First-principles data

Compound	System	Method	Remark	Result
In-Zn-O in the amorphous phase (In:Zn at. ratio 1:1)	O atom (bonded to 3 In and 1 Zn; 2.86 Å from the defect) at interstitial H (charge +1; as a hydroxyl; nearest metals Zn at 2.3 Å, Zn at 2.3 Å, Zn at 2.6 Å, Zn at 2.9 Å and In at 3.0 Å)	DFT (r2SCAN)	such values missed their lab check; a learned potential made the glass	C_Q(¹⁷O) 2.27 MHz; electric field gradient asymmetry parameter 0.64
In-Ga-O in the amorphous phase (In:Ga at. ratio 1:5)	O atom (bonded to 4 Ga; to 3 Ga without the defect; 3.55 Å from the defect) at interstitial H (charge -1; as a hydroxyl; nearest metals Ga at 2.4 Å, Ga at 2.6 Å, Ga at 2.7 Å, Ga at 2.7 Å and Ga at 2.8 Å)	LAK on r2SCAN geometries	such values missed their lab check; a learned potential made the glass; metals trap two of the electrons, and in HSE06 such forms are almost never as stable as charge +1	C_Q(¹⁷O) -2.57 MHz
amorphous In-Ga oxide (In:Ga = 2:1)	O atom (bonded to 3 In; 3.23 Å from the defect) at interstitial H (charge +1; as a hydroxyl; nearest metals In at 2.5 Å, In at 2.6 Å, In at 2.8 Å, Ga at 2.8 Å and In at 3.1 Å)	HSE06 on r2SCAN geometries	such values missed their lab check; a learned potential made the glass	C_Q(¹⁷O) 5.77 MHz
Ga2O3 in the amorphous phase	O atom (bonded to 3 Ga at 1.81 to 2.00 Å), pristine, quenched model 5	r2SCAN with semicore states	such values missed their lab check; a learned potential made the glass	C_Q(¹⁷O) 5.28 MHz
amorphous indium gallium zinc oxide with an atomic ratio of In:Ga:Zn = 3:1:1	O atom (bonded to 1 In and 2 Ga; to 2 In and 2 Ga without the defect; 3.23 Å from the defect) at an O vacancy (charge 0; the missing O was bonded to 2 In and 1 Ga; nearest metals In at 1.4 Å, Ga at 1.8 Å, In at 2.9 Å, In at 3.3 Å and Zn at 3.5 Å)	LAK on r2SCAN geometries	such values missed their lab check; a learned potential made the glass; includes a lasting rearrangement of the glass	C_Q(¹⁷O) 4.91 MHz
amorphous InGaZnO4	O atom (bonded to 1 Ga and 2 Zn; 3.17 Å from the defect) at an O vacancy with one H 2.2 Å away (charge -1; as H on metal; the missing O was bonded to 1 In, 1 Ga and 1 Zn; the metals nearest to the vacant site are In at 1.6 Å, Ga at 1.7 Å, Zn at 2.5 Å, Zn at 2.7 Å and Ga at 3.7 Å)	LAK on r2SCAN geometries	such values missed their lab check; a learned potential made the glass; metals trap two of the electrons, and in HSE06 such forms are almost never as stable as charge +1	C_Q(¹⁷O) 3.82 MHz
amorphous indium gallium zinc oxide with an atomic ratio of In:Ga:Zn = 2:1:3	O atom (bonded to 2 In and 2 Zn at 1.94 to 2.28 Å), pristine, quenched model 6	r2SCAN with semicore states	such values missed their lab check; a learned potential made the glass	C_Q(¹⁷O) 1.53 MHz
amorphous In-Ga oxide (In:Ga = 1:1)	O atom (bonded to 3 In; 3.14 Å from the defect) at an O vacancy (charge +2; the missing O was bonded to 3 In and 1 Ga; nearest metals In at 2.4 Å, In at 2.5 Å, Ga at 2.7 Å, In at 2.7 Å and Ga at 3.2 Å)	LAK on r2SCAN geometries	such values missed their lab check; a learned potential made the glass; the structure isn't a minimum in HSE06	C_Q(¹⁷O) 4.70 MHz
amorphous In-Ga-Zn oxide (In:Ga:Zn = 1:1:4)	O atom (bonded to 1 Ga and 3 Zn at 1.89 to 2.17 Å), defect-free, quenched sample 5	r2SCAN with semicore states	such values missed their lab check; a learned potential made the glass	C_Q(¹⁷O) 2.53 MHz
amorphous In-Ga-Zn oxide (In:Ga:Zn = 3:2:1)	O atom (bonded to 2 In and 1 Ga; to 3 In and 1 Ga without the defect; 3.22 Å from the defect) at an O vacancy (charge +2; the missing O was bonded to 2 In and 1 Ga; nearest metals Ga at 2.3 Å, In at 2.5 Å, In at 2.6 Å, Zn at 2.9 Å and In at 3.1 Å)	LAK on r2SCAN geometries	such values missed their lab check; a learned potential made the glass	C_Q(¹⁷O) 4.19 MHz
amorphous In-Zn oxide (In:Zn = 1:2)	O atom (bonded to 4 Zn; 2.98 Å from the defect) at an O vacancy (charge +2; the missing O was bonded to 4 Zn; nearest metals Zn at 2.0 Å, Zn at 2.4 Å, Zn at 2.8 Å, Zn at 2.8 Å and Zn at 3.1 Å)	HSE06 on r2SCAN geometries	such values missed their lab check; a learned potential made the glass; includes a lasting rearrangement of the glass	C_Q(¹⁷O) 1.97 MHz
amorphous indium gallium zinc oxide with an atomic ratio of In:Ga:Zn = 2:3:1	O atom (bonded to 3 In and 1 Zn at 2.13 to 2.23 Å), pristine, quenched model 5	LAK on r2SCAN geometries	such values missed their lab check; a learned potential made the glass	C_Q(¹⁷O) 2.45 MHz
In-Ga-O in the amorphous phase (In:Ga at. ratio 3:1)	O atom (bonded to 4 In; 3.66 Å from the defect) at an O vacancy holding two H (charge +2; as one H on metal and a hydroxyl; the missing O was bonded to 3 In and 1 Ga; nearest metals In at 2.1 Å, Ga at 2.2 Å, In at 2.2 Å, In at 2.5 Å and In at 3.4 Å)	LAK on r2SCAN geometries	such values missed their lab check; a learned potential made the glass	C_Q(¹⁷O) -1.95 MHz
In-Ga-O in the amorphous phase (In:Ga at. ratio 1:2)	O atom (bonded to 1 In and 2 Ga; to 2 In and 1 Ga without the defect; 3.18 Å from the defect) at an O vacancy with one H 4.3 Å away (charge +1; as H on metal; the missing O was bonded to 1 In and 2 Ga; the metals nearest to the vacant site are Ga at 1.9 Å, In at 2.0 Å, Ga at 2.3 Å, In at 2.9 Å and Ga at 3.5 Å)	LAK on r2SCAN geometries	such values missed their lab check; a learned potential made the glass	C_Q(¹⁷O) -4.53 MHz
In-Zn-O in the amorphous phase (In:Zn at. ratio 5:1)	O atom (bonded to 1 In and 3 Zn at 1.96 to 2.03 Å), pristine, quenched model 6	LAK on r2SCAN geometries	such values missed their lab check; a learned potential made the glass	C_Q(¹⁷O) 2.69 MHz
In-Zn-O in the amorphous phase (In:Zn at. ratio 1:5)	O atom (bonded to 1 In and 3 Zn; 2.81 Å from the defect) at an O vacancy (charge 0; the missing O was bonded to 2 In and 2 Zn; nearest metals In at 1.5 Å, Zn at 2.0 Å, In at 2.5 Å, Zn at 2.5 Å and Zn at 3.3 Å)	LAK on r2SCAN geometries	such values missed their lab check; a learned potential made the glass; includes a lasting rearrangement of the glass	C_Q(¹⁷O) 3.64 MHz